DFT results

## Zn3SeTe2 (P-3m1)
PET-OMAD-S (machine-learned potential) results
E_form: -0.24 eV/atom

## ordered ZrNiGe₀.₅Si₀.₅ (Pmn2₁)
MACE-MPA-0 (machine-learned potential) results
E_form: -0.85 eV/atom

## ordered Hf₀.₂₅Ti₀.₇₅Si (P2₁/m)
PBEsol results
E_form: -0.86 eV/atom

## Ba4SrO5 (I4/mmm)
WC results
E_form: -2.87 eV/atom

## Ga5Sb4As (R3m)
r²SCAN results
remark: doubtful: it includes the strain energy of another functional's geometry
E_form: -0.25 eV/atom

## MnCoB2 (Pmn21)
PBE results
E_form: -0.42 eV/atom

## LaInSc2O6 (R32)
MACE-MPA-0 (machine-learned potential) results
E_form: -3.09 eV/atom

## NbSnS₄ (Cmmm)
PBEsol results
E_form: -0.58 eV/atom